Task: estimate the hybrid DFT (HSE06) result for a ScRhTe(111) slab in F-43m (outermost layer Te, subsurface Rh, from the bulk band edges).
Answer: electron affinity (EA) 4.1 eV

Task: estimate the DFT (r2SCAN) result for a cubic strontium stannate(100) slab in Pm-3m (outermost layer SnO2, subsurface SrO, from the bulk band edges).
Answer: electron affinity (EA) 3.3 eV